Mg3BeB5 (P-62m)
functional: DFT (PBE)
theoretical VBM–CBM gap: 0.00 eV

CsRb₃O₂ (R3̄m)
functional: HSE06 hybrid DFT
theoretical VBM–CBM gap: 1.50 eV

CsBF₄ (P4/nbm)
functional: r²SCAN0
theoretical VBM–CBM gap: 10.94 eV

TlAgS₂ (Pna2₁)
functional: HSE06 hybrid DFT
theoretical VBM–CBM gap: 0.48 eV
measured: TlAgS2 (phase not stated): band gap 1.1 eV